When the manganese chromium oxide MnCr₅O₁₆ (P2₁/c, #14) is calculated with r²SCAN, the crystal density is 3.16 g cm⁻³, the signed distance to the hull of all other phases (positive above) is 20 meV atom⁻¹ and the crystal binding energy relative to isolated atoms is 4.78 eV/atom.

We ran r²SCAN on CaPt3 (Pm-3m) and found that its crystal density is 15.43 g cm⁻³, its crystal binding energy relative to isolated atoms is 5.41 eV/atom and its total density of states (TDOS) at E_F is 1.003 per eV per atom.

We ran r²SCAN+rVV10 on WOI3 (P42/mnm) and found that its crystal density is 6.58 g cm⁻³, its signed distance to the hull of all other phases (positive above) is -34 meV atom⁻¹ and its crystal binding energy relative to isolated atoms is 3.90 eV/atom.

We ran r²SCAN+U on Hg2FeWO6 (P-1) and found that its crystal density is 10.02 g cm⁻³ and its signed distance to the hull of all other phases (positive above) is 154 meV atom⁻¹.

We ran r²SCAN+D4 on HfMoO4(TeO3) (P3m1) and found that its crystal density is 5.90 g cm⁻³ and its signed distance to the hull of all other phases (positive above) is 61 meV atom⁻¹.

We ran GGA-PBE on Rb2Sn2O3 (C2/m) and found that its crystal density is 4.40 g cm⁻³, its signed distance to the hull of all other phases (positive above) is -67 meV atom⁻¹ and its crystal binding energy relative to isolated atoms is 3.88 eV/atom.

When the gold oxide AuO₂ (P2/m, #10) is calculated with r²SCAN, the crystal density is 9.79 g cm⁻³, the signed distance to the hull of all other phases (positive above) is 229 meV atom⁻¹ and the crystal binding energy relative to isolated atoms is 2.93 eV/atom.

Experiment gives NaMnTe2 (P3m1) a density of 4.068 g/cm³ (single crystal, X-ray density, single-crystal X-ray diffraction). When the sodium manganese telluride NaMnTe₂ (Pc, #7) is calculated with r²SCAN, the crystal density is 4.48 g cm⁻³, the signed distance to the hull of all other phases (positive above) is 160 meV atom⁻¹, the crystal binding energy relative to isolated atoms is 2.80 eV/atom and the total density of states (TDOS) at E_F is 0.18 per eV per atom.

Experiment gives BaZnBi2 (I4/mmm) a density of 7.98 g/cm³ (SrZnBi2 type, single crystal, X-ray density, X-ray diffraction). When BaZnBi2 (I4/mmm) is calculated with r²SCAN, the crystal density is 7.95 g cm⁻³, the signed distance to the hull of all other phases (positive above) is -2 meV atom⁻¹, the crystal binding energy relative to isolated atoms is 2.63 eV/atom and the total density of states (TDOS) at E_F is 0.15 per eV per atom.

When the barium uranium oxide Ba₂UO₅ (C2/c, #15) (no spin) is calculated with GGA-PBE, the crystal density is 5.72 g cm⁻³ and the crystal binding energy relative to isolated atoms is 6.28 eV/atom.

We ran GGA-PBE on cubic Laves phase Pt₂Eu and found that its crystal density is 15.22 g cm⁻³, its signed distance to the hull of all other phases (positive above) is -188 meV atom⁻¹, its crystal binding energy relative to isolated atoms is 5.32 eV/atom and its total density of states (TDOS) at E_F is 1.46 per eV per atom.

We ran r²SCAN on intermetallic LaPt₂In (P6₃/mmc, #194) and found that its crystal density is 12.13 g cm⁻³, its signed distance to the hull of all other phases (positive above) is 5 meV atom⁻¹, its crystal binding energy relative to isolated atoms is 5.45 eV/atom and its total density of states (TDOS) at E_F is 0.49 per eV per atom.